{"compound": "reaction CHCC* → CH* + C2* on Si-terminated IrSi(011) (axes b < a < c)", "method": "rev-vdW-DF2", "remark": "not checked against measurements", "reaction energy with each species adsorbed separately [eV]": 0.92}
{"compound": "amorphous SiO2 with 4.1 OH per nm²", "system": "reaction O-[C4H12NSi]* + Ta(NMe2)5 → O-Ta(NMe2)4* + [C4H12NSi]NMe2 (Ta(NMe2)5 = pentakis(dimethylamido)tantalum) at a full inhibitor layer of bis(dimethylamino)dimethylsilane (bound by SiMe2(NMe2)2 + H* → SiC4H12N* + C2H7N; 2.1 per nm²), 1.45 nm² cell", "method": "ωB97M-V//r2SCAN+rVV10", "remark": "not checked against measurements; one patch of a glass that a learned potential made; the slab has a lower form", "reaction energy from the separated reactants to the adsorbed products [eV]": 0.62, "reaction energy between isolated reactants and isolated products [eV]": 0.07}
{"compound": "clean Cu(111) surface", "system": "reaction C5H7O2* + H2O → Hacac + OH* at a full inhibitor layer of acetylacetone (enol) (bound by Hacac → C5H7O2* + ½ H2; 2.7 per nm²), 1.48 nm² cell", "method": "optB88-vdW//r2SCAN+rVV10", "remark": "r2SCAN+rVV10 missed its lab check on layers' densities and losses", "reaction energy between isolated reactants and isolated products [eV]": 0.67}
{"compound": "amorphous HfO2 with 6.7 OH per nm²", "system": "reaction Hf(NEtMe)4 → HfC12H32N4(H)* (in which the surface's O-H bond parts, with what it took from the surface in brackets; Hf(NEtMe)4 = tetrakis(ethylmethylamido)hafnium) at a full inhibitor layer of (dimethylamino)trimethylsilane (bound by SiMe3(NMe2) + H* → SiC3H9* + C2H7N; 2.5 per nm²), less one molecule per cell,, 1.19 nm² cell", "method": "r2SCAN+rVV10", "remark": "not checked against measurements; a product has no bond to the surface, and might desorb; one patch of a glass that a learned potential made", "reaction energy from the separated reactants to the adsorbed products [eV]": -1.03}
{"compound": "Mo(CH2CHCH2)(CO)* → Mo(CH2CHCH2)* + CO* on Mo(111)", "method": "rev-vdW-DF2", "remark": "this method puts whole depositions too far uphill", "reaction energy with each species adsorbed separately [eV]": -0.13}
{"compound": "the reaction SiH* → H* + Si* on Mo/Si-terminated tetragonal MoSi2(110)", "method": "rev-vdW-DF2", "remark": "not checked against measurements", "reaction energy with each species adsorbed separately [eV]": -0.04}
{"compound": "SiClF_ads → SiCl_ads + F_ads on silicon-terminated tetragonal WSi2(112)", "method": "r2SCAN+rVV10//rev-vdW-DF2", "remark": "not checked against measurements", "reaction energy with each species adsorbed separately [eV]": -0.25}
{"compound": "clean Ru(0001) surface", "system": "reaction C4H10N* + H2O → BuNH2 + OH* at a full inhibitor layer of butylamine (bound by BuNH2 → C4H10N* + ½ H2; 2.5 per nm²), 1.57 nm² cell", "method": "rev-vdW-DF2//r2SCAN+rVV10", "remark": "r2SCAN+rVV10 missed its lab check on layers' densities and losses", "reaction energy from the separated reactants to the adsorbed products [eV]": -0.87, "reaction energy between isolated reactants and isolated products [eV]": 0.30, "byproduct desorption energy, E_des [eV]": 1.17}
{"compound": "dissociation step *CH3CH → *CH3 + *CH on the (111) facet of NiSi terminated by both Ni and Si", "method": "r2SCAN+rVV10//rev-vdW-DF2", "remark": "not checked against measurements", "reaction energy with each species adsorbed separately [eV]": -0.55}
{"compound": "CHNH(a) → HCN(a) + H(a) on the Si-terminated (10-12) face of TaSi2", "method": "optB88-vdW//rev-vdW-DF2", "remark": "not checked against measurements", "reaction energy with each species adsorbed separately [eV]": -0.08}
{"compound": "non-crystalline Si3N4 with 4.3 NH2 and 4.3 NH groups per square nanometre and WF5 grafted onto N by reaction of WF6 with a surface N-H group (HF released)", "system": "reaction WF5* + H2 → WHF4* + HF, 1.16 nm² cell", "method": "HSE06-D3(BJ)//r2SCAN+rVV10", "remark": "not checked against measurements; its edge-sharing tetrahedra may be unusually reactive; one patch of a glass that a learned potential made; the precursor's own reaction is doubtful; the slab has a lower form", "reaction energy between isolated reactants and isolated products [eV]": 1.28, "overall reaction energy, separated reactants to separated products (annealed surface) [eV]": 1.13}
{"compound": "dissociation step *AlH(CH2CHCH2) → *AlH + *CH2CHCH2 on the (110) facet of IrAl terminated by both Al and Ir", "method": "RPBE//rev-vdW-DF2", "remark": "this method puts whole depositions too far uphill", "reaction energy with each species adsorbed separately [eV]": -0.27}
{"compound": "bare TiN(100)", "system": "reaction Ru(chd)(CO)3 → C9H7O3Ru* + H* (by C-H scission, on the surface's metal atoms; Ru(chd)(CO)3 = tricarbonyl(1,3-cyclohexadiene)ruthenium), 1.16 nm² cell", "method": "optB88-vdW//r2SCAN+rVV10", "remark": "not checked against measurements", "energy change from isolated reactants to adsorbed products, surface annealed [eV]": -1.02}
{"compound": "CCCCC* dissociation to CCC* + C2* on Si-terminated TiSi2 (C54) (111)", "method": "RPBE//rev-vdW-DF2", "remark": "not checked against measurements; the surface itself rearranges", "reaction energy with each species adsorbed separately [eV]": 0.68}
{"compound": "dissociation step *Hf(NH)Cl3 → *HfCl3 + *NH on the (100) facet of HfN terminated by both Hf and N", "method": "r2SCAN+rVV10//rev-vdW-DF2", "remark": "this method puts whole depositions too far uphill; the program warned about an electronic state", "reaction energy with each species adsorbed separately [eV]": 2.22}
{"compound": "bond scission in Mo(NH3)F6* to give MoF6* and NH3* on a β-Mo2N(001) slab terminated by Mo and N atoms", "method": "rev-vdW-DF2", "remark": "this method puts whole depositions too far uphill; the program warned about an electronic state", "reaction energy with each species adsorbed separately [eV]": -0.05}
{"compound": "OH-containing amorphous SiO2 (OH/Si molar ratio 1/6, cell composition Si36O75H6)", "system": "reaction Si-O + HCl → Si-Cl + H-O of one molecule with one Si-O bond, mean over 3 typical bonds", "method": "rev-vdW-DF2 on r2SCAN+rVV10 geometries", "remark": "the same calculation in r2SCAN+rVV10 missed its lab check on reaction energies; the glass is a bond-switching model; at some sites the attacked bond doesn't fully break; at some sites it includes a lasting rearrangement of the glass", "overall reaction energy from the free gas molecule and guest-free glass to the product (negative if downhill) [eV]": 0.66}
{"compound": "decomposition of adsorbed Ta(N(CH3)2) to an adsorbed Ta atom and adsorbed N(CH3)2 on the Al-terminated (110) surface of Al3Ta", "method": "r2SCAN+rVV10//rev-vdW-DF2", "remark": "this method puts whole depositions too far uphill", "reaction energy with each species adsorbed separately [eV]": 0.59}
{"compound": "clean Ge(001)-(2×1)", "system": "reaction AsH3(g) → AsH2* + H* (dissociative adsorption; AsH2 goes to the Ga atom and H to the Ge atom) at the two atoms of one dimer (bare Ge and bare Ga), 2.56 nm² cell", "method": "rev-vdW-DF2//r2SCAN+rVV10", "remark": "not checked against measurements", "energy change on going from the separated reactants to the product [eV]": -1.01}
{"compound": "reaction CCCC* → 2 C2* on Ni-terminated δ-Ni2Si(100) (axes b < a < c)", "method": "RPBE//rev-vdW-DF2", "remark": "not checked against measurements", "reaction energy with each species adsorbed separately [eV]": -0.18}
{"compound": "elementary step CH3C(CH)OH* → CH3C(CH)O* + H* on the Si-terminated (011) surface of MnP-type RhSi (axes b < a < c)", "method": "optB88-vdW//rev-vdW-DF2", "remark": "not checked against measurements", "reaction energy with each species adsorbed separately [eV]": -0.84}
{"compound": "otherwise clean Ge(001)-2×1, strained by −1.5% in its plane", "system": "reaction Cl* + H* → HCl(g) (recombinative desorption) at neighbouring atoms of two dimers in one row (Ge-Cl and Ge-H), 2.48 nm² cell", "method": "RPBE//r2SCAN+rVV10", "remark": "not checked against measurements", "ΔE_rxn (separated products) [eV]": 1.08, "ΔEr to the adsorbed product state, prior to desorption [eV]": 1.09, "E_des (product) [eV]": 0.00}
{"compound": "CCHCHC* → CHCHC* + C* on Al-terminated θ-CuAl2(001)", "method": "r2SCAN+rVV10//rev-vdW-DF2", "remark": "not checked against measurements", "reaction energy with each species adsorbed separately [eV]": 0.35}
{"compound": "the reaction CHNC(CH3)NC* + O* → CNC(CH3)NC* + OH* on Co(0001)", "method": "r2SCAN+rVV10//rev-vdW-DF2", "remark": "not checked against measurements", "reaction energy with each species adsorbed separately [eV]": -0.47}
{"compound": "C2H5* → CH3* + CH2* on Rh(111)", "method": "optB88-vdW//rev-vdW-DF2", "remark": "not checked against measurements", "reaction energy with each species adsorbed separately [eV]": 0.26}
{"compound": "disordered RuO2 on Ru(0001) with an OH density of 3.8 nm⁻² (ruthenium native-oxide model)", "system": "reaction Ru(tmm)(CO)3 → Ru(tmm)(CO)2* + CO (Ru(tmm)(CO)3 = tricarbonyl(trimethylenemethane)ruthenium) at a full inhibitor layer of butanethiol (bound by BuSH + OH* → C4H9S* + H2O; 3.8 per nm²), less one molecule per cell,, 1.57 nm² cell", "method": "r2SCAN+rVV10", "remark": "not checked against measurements; its electronic state is in doubt; one patch of a glass that a learned potential made; the reference layer relaxed to a lower form", "reaction energy from the separated reactants to the adsorbed products [eV]": 0.45, "reaction energy between isolated reactants and isolated products [eV]": 1.90}
{"compound": "Si(100)-(2×1):F with one F on each dimer atom", "system": "etch step (*Ge)SiF3 + F(g) → *Ge• + SiF4(g) (F• breaking the last Si-Ge back bond, from the Si side; once the site has reacted with 2 F2; Ge in place of two of the site's Si neighbours), 1.18 nm² cell", "method": "HSE06-D3(BJ)//r2SCAN+rVV10 with a CCSD(T) cluster correction", "remark": "not checked against measurements; other bonds change too", "ΔE (separated reactants → separated products) [eV]": -4.48, "reaction energy from the separated reactants to the adsorbed products, before desorption [eV]": -4.89, "reaction energy of the product desorption step [eV]": 0.42}
{"compound": "HN(CH3)2(ads) → N(CH3)2(ads) + H(ads) on the Ir(111) surface", "method": "rev-vdW-DF2", "remark": "not checked against measurements", "reaction energy with each species adsorbed separately [eV]": 0.33}
{"compound": "amorphous organosilicate dielectric (SiCOH) averaging 0.33 methyl groups per silicon atom (simulated as Si30C10O55H30)", "system": "reaction Si-CH3 + H2 → Si-H + CH4 of one molecule with one Si-CH3 bond, at one 1.83 Å bond picked for a low product, with the attacked Si bonded to 3 O and 1 C, and the leaving C to 3 H and 1 Si at angles of 110°, 111° and 112° to the bond", "method": "PBE0-D3(BJ) on r2SCAN+rVV10 geometries", "remark": "the same calculation in r2SCAN+rVV10 missed its lab check on reaction energies; the glass is a bond-switching model", "reaction energy E_rxn (w.r.t. the isolated molecule and bare glass, by-product outgassed, negative if downhill) [eV]": -0.17}
{"compound": "AlN(0001) with 3/4 ML NH2 and 1/4 ML NH3 on the top-layer Al atoms", "system": "reaction N-H* + RuCpEt(CO)2 → N-Ru(C5H5)(CO)2* + C2H6 (RuCpEt(CO)2 = dicarbonyl(cyclopentadienyl)(ethyl)ruthenium), 1.00 nm² cell", "method": "ωB97M-V//r2SCAN+rVV10", "remark": "not checked against measurements; the polar slab has an unscreened field", "reaction energy from the separated reactants to the adsorbed products [eV]": 0.01, "reaction energy between isolated reactants and isolated products [eV]": 0.36, "byproduct desorption energy, E_des [eV]": 0.36}
{"compound": "cyclo[C(CH2CH3)(SiH)CHCHCHCH]* dissociation to (EtCp)* and SiH* over Ru/Si-terminated RuSi(110) in the CsCl structure", "method": "rev-vdW-DF2", "remark": "not checked against measurements", "reaction energy with each species adsorbed separately [eV]": 0.26}
{"compound": "reaction Al(N(CH3)2)2(MeCp)* → Al(N(CH3)2)(MeCp)* + N(CH3)2* on Al/Sc-terminated Al3Sc(111)", "method": "r2SCAN+rVV10//rev-vdW-DF2", "remark": "this method puts whole depositions too far uphill", "reaction energy with each species adsorbed separately [eV]": -0.23}